First-principles data

formula  space group  theory  formation energy from the elements [eV/atom]
orthorhombic RbAlHf₂S₄O₂  Cmmm, orthorhombic  LDA  -2.10